According to DD-PBE0 on HSE06 geometries, the Mg-Mg pair ($\mathrm{Mg_{Al}}$–$\mathrm{Mg_{Al}}$) in wurtzite AlN in P6$_3$mc (charge 0, spin 1, about Cs symmetry, nucleus: Al with 4 N at 1.87 to 1.91 Å, 2.93 Å from the atom with the most spin) has a quadrupole coupling eQVzz/h of ²⁷Al of 5.03 MHz and a net spin on the atom (in its Voronoi cell) of -0.005 electrons.
At the r2SCAN on HSE06 geometries level, substitutional Be on the Al site in corundum (Al$_2$O$_3$) (charge +1, spin 1, about C1 symmetry, nucleus: Al with 6 O at 1.83 to 1.99 Å, 1.87 Å from the atom with the most spin) shows a quadrupole coupling eQVzz/h of ²⁷Al of -2.18 MHz and a net spin on the atom (in its Voronoi cell) of -0.007 electrons.